DFT results

Formula, System, Functional, Remark, Result
β-gallia, "Cl_O–C_O center, charge -1, on the O site with 4 Ga at 1.87 to 2.07 Å and the O site with 3 Ga at 1.84 to 1.94 Å, atom: C with 4 Ga at 1.88 to 1.95 Å, part of the defect", r²SCAN ΔSCF, "such values missed their lab check; less sure, as charge may have moved towards the hole", C 1s BE shift referenced to the C_i defect with charge +4 -11.36 eV; final-state contribution to the C 1s core-level shift relative to interstitial C in charge state +4 -1.25 eV
diamond cubic elemental silicon, "S_Si–C_Si center, charge 0, atom: C with 3 Si at 1.86 to 1.87 Å, part of the defect", PBEsol ΔSCF on r²SCAN geometries, such values missed their lab check; one k-point can split like atoms by about 0.3 eV, C 1s BE shift referenced to the carbon-on-silicon defect with charge 0 -1.76 eV
hydroxylated monoclinic ZrO2(-111) surface (4.5 bridging OH/nm²), "C atom (bonded to H and 2 C; one of 3 alike) of intact adsorbed pyridine, surface coverage 0.75 nm⁻²", HSE06 ΔSCF on r²SCAN+rVV10 geometries, not checked against measurements, "core-level C 1s binding-energy shift (relative to C bonded to H and 2 C in gaseous pyridine, 1.39 and 1.39 Å from its heavy neighbours) -0.32 eV"
"NH2/NH-terminated a-Si3N4 (4.3 NH2 nm⁻², 4.3 NH nm⁻²)", "C atom (bonded to 3 H and N; one of 8 alike) of intact adsorbed Ti(NMe2)4, surface coverage 0.86 nm⁻²", HSE06 ΔSCF on r²SCAN+rVV10 geometries, "not checked against measurements; one small patch, and a learned potential made the glass; the surface is metastable, as it has a lower form; partly dissociated, with a bond stretched by over 18%; a bond of the surface opens", C 1s core-level shift (CLS) referenced to C bonded to 3 H and N in a free Ti(NMe2)4 molecule -0.88 eV